At the r2SCAN level, In$_8$N$_7$As (Pm) shows an a-axis lattice constant of 6.317 Å, a b-axis lattice constant of 3.605 Å and a unit-cell edge length c of 11.86 Å. According to r²SCAN+D3(BJ), β-SeO2 (Pmc21) has an a-axis lattice constant of 5.088 Å, a b-axis lattice constant of 4.498 Å and a unit-cell edge length c of 7.425 Å. At the PBEsol level, Mo3Co2PtAl2 (Pm) shows an a-axis lattice constant of 5.176 Å, a b-axis lattice constant of 4.328 Å and a unit-cell edge length c of 5.361 Å. According to r²SCAN+rVV10, Mo2V2S3Te5 (P3m1) has an a-axis lattice constant of 3.421 Å and a unit-cell edge length c of 26.65 Å. At the r2SCAN level, SrAuAl$_6$ (P4/mmm) shows an a-axis lattice constant of 4.343 Å, a unit-cell edge length c of 8.658 Å, a crystal density of 4.541 g/cc, an average distance from each atom to its closest neighbor of 2.710 Å and an avg. distance from Au to its 8 NNs of 2.626 Å. According to r2SCAN, Pd substituting for Ga in α-AgGaO2 (R-3m) (1 in 7) has an a-axis lattice constant of 3.012 Å, a unit-cell edge length c of 18.68 Å, a mean dopant–neighbour distance over the 6 closest atoms of 2.088 Å and a relative variation of the volume per atom of 1.673 %. According to r2SCAN, Zn on the Cu site in LaCuO$_3$ (Imma) (1-in-8 replacement) has an a-axis lattice constant of 5.427 Å, a b-axis lattice constant of 7.687 Å, a unit-cell edge length c of 5.523 Å, a mean dopant–neighbour distance over the 6 closest atoms of 2.012 Å and a relative variation of the volume per atom of 0.590 %. According to r2SCAN, O on the N site in Fe$_6$Ga$_2$N (P4/mmm) (1-in-4 replacement) has an a-axis lattice constant of 3.768 Å, a unit-cell edge length c of 7.450 Å, a mean dopant–neighbour distance over the 6 closest atoms of 1.979 Å and a relative variation of the volume per atom of 0.659 %. At the r2SCAN level, Zr$_5$NbCN$_5$ (P4/mmm) shows an a-axis lattice constant of 3.235 Å and a unit-cell edge length c of 13.78 Å. According to PBEsol, a film with its surfaces parallel to the (10$\bar{1}$1) planes of Ir$_3$Sn$_4$ (roughly 7 angstroms thick) has an a-axis lattice constant of 4.159 Å, a b-axis lattice constant of 18.95 Å, an average distance from each atom to its closest neighbor of 2.656 Å and a thickness between the outermost atoms of 5.361 Å. According to r2SCAN, Ti$_2$NbMo$_5$ (I4/mmm) has an a-axis lattice constant of 6.327 Å and a unit-cell edge length c of 6.338 Å. At the r2SCAN level, Cd substituting for Pd (site 2 of 3) in Ca4Pd3Sb8 (P-4m2) (1 in 6) shows an a-axis lattice constant of 4.462 Å, a unit-cell edge length c of 19.84 Å, a mean dopant–neighbour distance over the 4 closest atoms of 2.834 Å and a relative variation of the volume per atom of 0.843 %. According to r2SCAN, C on the N site (next to 1 Al) in In$_3$AlN$_3$P (P3m1) (1-in-12 replacement) has an a-axis lattice constant of 3.551 Å, a unit-cell edge length c of 12.05 Å, an average distance from the dopant site to its nearest neighbor of 1.909 Å and a relative variation of the volume per atom of 0.464 %. According to HSE06, Rh on the Lu site in lutetium tantalate (P2/c) (1-in-4 replacement) has an a-axis lattice constant of 4.907 Å, a b-axis lattice constant of 5.710 Å, a unit-cell edge length c of 5.186 Å and a relative variation of the volume per atom of -2.346 %. At the r2SCAN level, Hf on the Zr site in ScZrRuFe (F$\bar{4}$3m) (1-in-8 replacement) shows an a-axis lattice constant of 6.355 Å, a mean dopant–neighbour distance over the 8 closest atoms of 2.745 Å and a relative variation of the volume per atom of -0.206 %. At the HSE06 level, Hg$_4$SiSe$_6$ (Cc) shows an a-axis lattice constant of 13.05 Å, a b-axis lattice constant of 7.531 Å and a unit-cell edge length c of 13.01 Å. At the r2SCAN level, Re on the Cd site in cadmium diarsenide (I4$_1$22) (1-in-8 replacement) shows an a-axis lattice constant of 8.042 Å, a unit-cell edge length c of 4.580 Å, a mean dopant–neighbour distance over the 4 closest atoms of 2.458 Å and a relative variation of the volume per atom of -2.945 %. According to r2SCAN, Pt substituting for Co in Co2HfSi2 (I4/mmm) (1 in 10) has an a-axis lattice constant of 3.717 Å, a unit-cell edge length c of 9.650 Å, a mean dopant–neighbour distance over the 4 closest atoms of 2.346 Å and a relative variation of the volume per atom of 2.024 %. At the PBEsol level, Mn substituting for Co in L10 CoPt (P4/mmm) (6.25% Mn) shows an a-axis lattice constant of 2.664 Å, a unit-cell edge length c of 3.669 Å, a mean dopant–neighbour distance over the 12 closest atoms of 2.660 Å and a relative variation of the volume per atom of 0.546 %. At the HSE06 level, BeZn$_3$SeTe$_3$ (Cm) shows an a-axis lattice constant of 15.43 Å, a b-axis lattice constant of 4.172 Å, a unit-cell edge length c of 7.229 Å, a crystal density of 5.367 g/cc, an average distance from each atom to its closest neighbor of 2.478 Å and a cell angle beta (conventional cell) of 117.5 °. According to r2SCAN, Te on the S site (5-fold site) in CsLiMgS$_2$ (C2/m) (1-in-12 replacement) has an a-axis lattice constant of 13.62 Å, a b-axis lattice constant of 4.168 Å, a unit-cell edge length c of 10.53 Å, a mean dopant–neighbour distance over the 5 closest atoms of 2.704 Å and a relative variation of the volume per atom of 3.321 %. At the r2SCAN level, Fr2NaInBr6 (Fm-3m) shows an a-axis lattice constant of 11.22 Å. According to PBEsol, Co on the Fe site in Mn$_2$Fe$_2$PtNi$_{11}$ (P2/m) (1-in-4 replacement) has an a-axis lattice constant of 5.009 Å, a b-axis lattice constant of 3.530 Å, a unit-cell edge length c of 10.01 Å, a mean dopant–neighbour distance over the 12 closest atoms of 2.498 Å and a relative variation of the volume per atom of -0.157 %. At the HSE06 level, SrZnBiH (P3m1) shows an a-axis lattice constant of 4.540 Å, a unit-cell edge length c of 5.081 Å, a crystal density of 6.645 g/cc, an average distance from each atom to its closest neighbor of 2.197 Å and a minimum interatomic distance of 1.708 Å. At the r2SCAN level, P substituting for As in BaIr2BAs (I4mm) (1 in 5) shows an a-axis lattice constant of 3.984 Å, a unit-cell edge length c of 12.13 Å, a mean dopant–neighbour distance over the 4 closest atoms of 2.331 Å and a relative variation of the volume per atom of -0.758 %. According to r2SCAN, W on the Ti site (12-fold site) in Ti$_6$MnP$_2$ (P31m) (1-in-18 replacement) has an a-axis lattice constant of 6.820 Å, a unit-cell edge length c of 3.287 Å, a mean dopant–neighbour distance over the 12 closest atoms of 2.779 Å and a relative variation of the volume per atom of -0.156 %. At the rVV10 level, AsP (P3m1) shows an a-axis lattice constant of 3.519 Å and a unit-cell edge length c of 4.391 Å. At the r2SCAN level, Zr on the Ti site in TiTaGe (P31m) (1-in-9 replacement) shows an a-axis lattice constant of 6.921 Å, a unit-cell edge length c of 3.590 Å, a mean dopant–neighbour distance over the 12 closest atoms of 2.918 Å and a relative variation of the volume per atom of 1.589 %. At the PBEsol level, Mn on the Zn site (12-fold site) in Ti$_3$Zn$_3$N (Fd$\bar{3}$m) (1-in-12 replacement) shows an a-axis lattice constant of 11.30 Å, a mean dopant–neighbour distance over the 12 closest atoms of 2.668 Å and a relative variation of the volume per atom of -0.558 %. According to r2SCAN, Ta$_2$AlC (R3m) has an a-axis lattice constant of 3.068 Å, a unit-cell edge length c of 21.01 Å, a crystal density of 11.66 g/cc, an average distance from each atom to its closest neighbor of 2.341 Å and a minimum interatomic distance of 2.173 Å. As measured, Ta2AlC (P63/mmc) has a density of 11.46 g/cm³. At the r2SCAN level, Nb$_3$Ni$_5$Sb$_5$ (C2) shows an a-axis lattice constant of 13.04 Å, a b-axis lattice constant of 5.945 Å, a unit-cell edge length c of 9.236 Å, a crystal density of 7.708 g/cc, an average distance from each atom to its closest neighbor of 2.481 Å and a cell angle beta (conventional cell) of 134.7 °. According to PBEsol, Mo substituting for Fe in FePtNi2 (I-4m2) (12.5% Mo) has an a-axis lattice constant of 3.635 Å, a unit-cell edge length c of 7.272 Å, a mean dopant–neighbour distance over the 12 closest atoms of 2.582 Å and a relative variation of the volume per atom of 0.800 %.